Calculated properties

HCl (I4mm, #107), under an applied pressure of 1 GPa | r²SCAN+D3(BJ) | calculated energy gap 5.62 eV
ordered Sc2Se1.5Te1.5 (P2/m, #10) | rev-vdW-DF2 | calculated energy gap 0.50 eV
WSeTe (P-6m2) | r²SCAN+rVV10 | calculated energy gap 0.62 eV
ordered AlSe0.75S0.25 (P3m1, #156) | GW (G0W0 from PBEsol) | calculated energy gap 2.06 eV
Ba3ZnP2O (P4/mmm, #123) | PBE0 | calculated energy gap 2.03 eV
hafnium tin oxide HfSnO4 (Cmmm, #65), +3% (001) biaxial strain | HSE06@PBE | calculated energy gap 3.89 eV
lanthanum silver tungsten oxide LaAgW2O8 (C2/m, #12), -3% (001) biaxial strain | HSE06@PBE | calculated energy gap 4.54 eV
ordered Mg0.5Zn0.5O (P3m1, #156), under an applied pressure of 3 GPa | HSE06@PBE | calculated energy gap 3.67 eV [measured: Mg0.5Zn0.5O (alloy): band gap = 4.5 eV (film, metastable solid solution)]